We ran ωB97X-D3(BJ) on gaseous SiH2Me⁺ (singlet, cation of: dihydrido(methyl)silicon) and found that its Si–H interatomic distance (central atom to ligand) is 1.469 Å, its Si–C interatomic distance is 1.810 Å, its smallest ∠(C–Si–H) is 121 °, its θ_max(C–Si–H) is 122 ° and its angle between two Si–H bonds is 117 °. When the gas-phase dissociation Ru(acac)(CO)2⁻ → Ru(acac)(CO)⁻ + CO (acac: acetylacetonato) is calculated with ωB97M-V//ωB97X-D3(BJ) (remark: not checked against measurements; a ground state's spin is unsure), the dissociation energy at 0 K is 2.74 eV. We ran transition-state theory on HSE06-D3(BJ)//r²SCAN+rVV10 on (cyclopentadienyl)tris(dimethylamido)hafnium adsorbed on a full inhibitor layer of butylphosphonic acid (bound by BuPO3H2 + OH* → PC4H10O3* + H2O; 3.3 per nm²) on a-HfO2 with a surface OH coverage of 6.7 per nm² (1.19 nm² cell) (remark: not checked against measurements; one patch of a glass that a learned potential made; with estimated vibrations) and found that its Arrhenius activation energy of molecular desorption at 250 °C is 0.78 eV, its common logarithm of k_des in s⁻¹ for the molecularly adsorbed species leaving intact at 150 °C is 9.8, its common logarithm of k_des in s⁻¹ for the molecularly adsorbed species leaving intact at 250 °C is 11.6 and its common logarithm of k_des in s⁻¹ for the molecularly adsorbed species leaving intact at 350 °C is 12.8. We ran rev-vdW-DF2 on an adlayer of acac on Ni/Si-terminated NiSi(111) (1.16 nm² cell, acac: acetylacetonate) (remark: the surface itself rearranges; a forced packing, past saturation) and found that its Φ(θ = 5.2 nm⁻²) is 4.36 eV and its adsorbate Bader charge, averaged over the adlayer, at 5.2 adsorbates/nm² is -1.46 e.